DFT results

According to r2SCAN on HSE06 geometries, the (Hf_Al + Hf_Al) complex in AlN (aluminum nitride) (charge -1, spin 1/2, about Cs symmetry, nucleus: Al with 4 N at 1.86 to 1.90 Å, 3.3 Å from the atom with the most spin, mean of 2 alike) (remark: the isotropic part lacks core polarization) has a ²⁷Al Fermi contact coupling A_iso of 18.2 MHz and a ²⁷Al anisotropic hyperfine constant b (A∥ = a + 2b) of 1.36 MHz.

At the HSE06 level, the (F_O + F_O) complex in θ-alumina (charge +1, spin 1/2, on the O site with 3 Al at a mean 1.83 Å and the O site with 3 Al at a mean 1.79 Å, about C1 symmetry, nucleus: Al with 3 O at 1.75 to 1.80 Å and 1 F at 1.98 Å, 2.71 Å from the atom with the most spin) (remark: this charge is never the stable one; the isotropic part lacks core polarization) shows a ²⁷Al Fermi contact coupling A_iso of 361 MHz and a ²⁷Al anisotropic hyperfine constant b (A∥ = a + 2b) of 22.1 MHz.

At the PBEsol on HSE06 geometries level, the (Al_Zr + Ge_Zr) complex in m-zirconia (charge 0, spin 1/2, about C1 symmetry, nucleus: Al with 6 O at 1.88 to 2.01 Å, part of the defect, 1.93 Å from the atom with the most spin) (remark: a lower, rearranged state exists; the isotropic part lacks core polarization) shows a ²⁷Al Fermi contact coupling A_iso of -20.0 MHz and a ²⁷Al anisotropic hyperfine constant b (A∥ = a + 2b) of 0.85 MHz.

According to DD-PBE0 on HSE06 geometries, the (Al_Si + H_i) complex in zircon-type hafnium silicate (charge -1, spin 1/2, about C1 symmetry, nucleus: Al with 4 O at 1.73 to 1.75 Å and 1 H at 1.93 Å, part of the defect, 1.93 Å from the atom with the most spin) (remark: this charge is never the stable one; the isotropic part lacks core polarization) has a ²⁷Al Fermi contact coupling A_iso of -26.1 MHz and a ²⁷Al anisotropic hyperfine constant b (A∥ = a + 2b) of 2.39 MHz.

According to HSE06, the (Al_Ge + Y_Ge) complex in alpha-quartz germanium dioxide (charge -1, spin 1/2, about C1 symmetry, nucleus: Al with 4 O at 1.72 to 1.81 Å, part of the defect, 1.81 Å from the atom with the most spin) (remark: the isotropic part lacks core polarization) has a ²⁷Al Fermi contact coupling A_iso of -28.4 MHz and a ²⁷Al anisotropic hyperfine constant b (A∥ = a + 2b) of 1.33 MHz.